Simulation summary

When ordered Sn0.5Ge0.5 (space group P2_1, #4) is calculated with HSE06 hybrid DFT, the minimum interatomic distance excluding H atoms is 2.502 Å.

When ordered Sn0.25Ge0.75 (space group P2/m, #10) is calculated with r2SCAN meta-GGA, the minimum interatomic distance excluding H atoms is 2.448 Å.